Calculations on a single Pd impurity on a lattice site in the uppermost plane of the stepped (10-15) surface of Ru with rev-vdW-DF2 (remark: this method missed its lab check on pure metals) yield a substitution energy (Pd taken from solid Pd, Ru returned to solid Ru) of -0.63 eV and a segregation energy (from the like site 3.9 Å deep, negative if this site is favored) of -1.11 eV.
With r²SCAN+rVV10 on rescaled rev-vdW-DF2 geometries, we obtain for Ta in place of one Si atom 4.6 Å below the Si/Ti-terminated C54-TiSi2(131) surface (axes a < b < c) (remark: the same calculation in rev-vdW-DF2 missed its lab check on pure metals) a substitution energy (Ta taken from solid Ta, Si returned to solid Si) of 1.58 eV.
Calculations on W in place of one N atom 4.3 Å below the TiN(100) surface (W relaxes off the site) with RPBE on rescaled rev-vdW-DF2 geometries (remark: the same calculation in rev-vdW-DF2 missed its lab check on pure metals) yield a substitution energy (W taken from solid W, N returned to gaseous NH3 minus 3/2 H2) of 10.08 eV.
With r²SCAN+rVV10 on rescaled rev-vdW-DF2 geometries, we obtain for the Mo_Ni defect 4.3 Å beneath the Al-terminated (100) surface of NiAl (remark: the same calculation in rev-vdW-DF2 missed its lab check on pure metals; the clean slab may be magnetic) a substitution energy (Mo taken from solid Mo, Ni returned to ferromagnetic solid Ni) of 2.06 eV.
With RPBE on rescaled rev-vdW-DF2 geometries, we obtain for the Rh_Ta defect 3.3 Å beneath the Si-terminated (10-12) surface of TaSi2 (remark: the same calculation in rev-vdW-DF2 missed its lab check on pure metals) a substitution energy (Rh taken from solid Rh, Ta returned to solid Ta) of 0.46 eV and a segregation energy (from the like site 4.2 Å deep, negative if this site is favored) of -0.39 eV.